First-principles data

DFT-PBEsol run on Sn3SiGe4 in P-43m, No. 215, +2.4% biaxial strain in the (001) plane, other dimensions held finished: mean NN distance = 2.559 Å, shortest center-to-vertex distance in the Si coordination polyhedron = 2.491 Å, distance from silicon to the furthest atom in its first coordination sphere = 2.491 Å
DFT-PBEsol run on cubic perovskite SrNbO3, -3% uniaxial strain along [001], other dimensions held finished: mean NN distance = 2.143 Å, shortest center-to-vertex distance in the Sr coordination polyhedron = 2.799 Å, distance from strontium to the furthest atom in its first coordination sphere = 2.841 Å
DFT-PBEsol run on InAl2N3 in Cc, No. 9, +1.5% biaxial strain in the (010) plane, other dimensions held finished: mean NN distance = 1.945 Å, shortest center-to-vertex distance in the N coordination polyhedron = 1.885 Å, distance from nitrogen to the furthest atom in its first coordination sphere = 2.190 Å
DFT-PBEsol run on Ge3Si3N8 in C2, No. 5, on the lattice of Hf3Si3N8 finished: mean NN distance = 1.814 Å, average of the 4 shortest interatomic distances from the Ge site = 1.914 Å
rev-vdW-DF2 run on h-boron nitride in P63/mmc, No. 194, -3% uniaxial strain along [11-20], other dimensions held finished: mean NN distance = 1.422 Å, shortest center-to-vertex distance in the B coordination polyhedron = 1.422 Å, distance from boron to the furthest atom in its first coordination sphere = 1.439 Å
PBE+D3(BJ) run on NbPCl in P-6m2, No. 187, on the lattice of NbPBr finished: mean NN distance = 2.514 Å, average of the 3 shortest interatomic distances from the Cl site = 2.574 Å
rev-vdW-DF2 run on Si3C2 in R3m, No. 160, on the lattice of Ge3C2 finished: mean NN distance = 1.954 Å, average distance from the Si site to its first coordination shell = 2.007 Å
DFT-PBE run on FeCoMnNi in P4mm, No. 99, on the lattice of FeCoPtNi finished: mean NN distance = 2.511 Å, average of the 14 shortest interatomic distances from the Mn site = 2.718 Å
DFT-PBEsol run on EuSrAsI in R3m, No. 160, +6.75% shear strain between [1-100] and [0001] finished: mean NN distance = 3.021 Å, shortest center-to-vertex distance in the Eu coordination polyhedron = 2.930 Å, distance from europium to the furthest atom in its first coordination sphere = 2.978 Å
DFT-PBE run on In2Ga2N3As in Pm, No. 6, +1.5% uniaxial strain along [100], other dimensions held finished: mean NN distance = 2.089 Å, shortest center-to-vertex distance in the N coordination polyhedron = 1.964 Å, distance from nitrogen to the furthest atom in its first coordination sphere = 2.304 Å
DFT-PBE run on Zn2HfSnO6 in R3, No. 146, +3% shear strain between [0001] and [11-20] finished: mean NN distance = 2.003 Å, shortest center-to-vertex distance in the Sn coordination polyhedron = 2.064 Å, distance from tin to the furthest atom in its first coordination sphere = 2.133 Å
DFT-PBE run on Sc5Y2N7 in R-3m, No. 166, on the lattice of Sc5In2N7 finished: mean NN distance = 2.280 Å, average of the 6 shortest interatomic distances from the Y site = 2.357 Å
DFT-PBEsol run on Hg5S2Se2Te in Imm2, No. 44, on the lattice of Cd5S2Se2Te finished: mean NN distance = 2.585 Å, average of the 4 shortest interatomic distances from the Hg site = 2.630 Å
DFT-PBEsol run on Nb2Se3S, ultrathin sheet, +1.5% biaxial strain in its plane finished: mean NN distance = 2.524 Å, z_max − z_min of the atomic positions = 3.366 Å, shortest center-to-vertex distance in the Se coordination polyhedron = 2.593 Å, distance from selenium to the furthest atom in its first coordination sphere = 2.618 Å
DFT-PBEsol run on TaMoS4, ultrathin sheet, +4.5% biaxial strain in its plane finished: mean NN distance = 2.446 Å, z_max − z_min of the atomic positions = 3.019 Å, shortest center-to-vertex distance in the S coordination polyhedron = 2.441 Å, distance from sulfur to the furthest atom in its first coordination sphere = 2.488 Å
DFT-PBE run on KScBr4 in Cmmm, +3% shear strain between [001] and [100] finished: mean NN distance = 2.739 Å, shortest center-to-vertex distance in the Br coordination polyhedron = 2.593 Å, distance from bromine to the furthest atom in its first coordination sphere = 2.744 Å
DFT-PBEsol run on Ni2Au2In3Sn3 in P3m1, No. 156, +1.6% biaxial strain in the (10-10) plane, other dimensions held finished: mean NN distance = 2.653 Å, shortest center-to-vertex distance in the Au coordination polyhedron = 2.629 Å, distance from gold to the furthest atom in its first coordination sphere = 3.087 Å
DFT-PBEsol run on VGe3 in Pm-3n, No. 223, +1.5% uniaxial strain along [111], other dimensions held finished: mean NN distance = 2.590 Å, shortest center-to-vertex distance in the Ge coordination polyhedron = 2.520 Å, distance from germanium to the furthest atom in its first coordination sphere = 3.108 Å
DFT-PBE run on TiGe in P63/mmc, No. 194, on the lattice of SnGe finished: mean NN distance = 2.930 Å, average of the 6 shortest interatomic distances from the Ti site = 2.930 Å
DFT-PBEsol run on 2H-silicon carbide, +2% biaxial strain in the (11-20) plane, other dimensions held finished: mean NN distance = 1.905 Å, shortest center-to-vertex distance in the Si coordination polyhedron = 1.905 Å, distance from silicon to the furthest atom in its first coordination sphere = 1.934 Å
DFT-PBE run on Al4HfZrC5 in R3m, No. 160, +1.6% biaxial strain in the (0001) plane, other dimensions held finished: mean NN distance = 2.112 Å, shortest center-to-vertex distance in the Al coordination polyhedron = 1.957 Å, distance from aluminum to the furthest atom in its first coordination sphere = 2.190 Å
DFT-PBEsol run on LaCoO3 (lanthanum cobaltite) in Imma, No. 74, -4.5% biaxial strain in the (010) plane, other dimensions held finished: mean NN distance = 1.954 Å, shortest center-to-vertex distance in the Co coordination polyhedron = 1.836 Å, distance from cobalt to the furthest atom in its first coordination sphere = 1.911 Å
DFT-PBEsol run on GeSi5 in I-4m2, No. 119, -1.5% biaxial strain in the (110) plane, other dimensions held finished: mean NN distance = 2.342 Å, shortest center-to-vertex distance in the Ge coordination polyhedron = 2.371 Å, distance from germanium to the furthest atom in its first coordination sphere = 2.371 Å
DFT-PBE run on WMo2Ni2 in C2/m, +2% uniaxial strain along [100], other dimensions held finished: mean NN distance = 2.625 Å, shortest center-to-vertex distance in the Mo coordination polyhedron = 2.623 Å, distance from molybdenum to the furthest atom in its first coordination sphere = 3.052 Å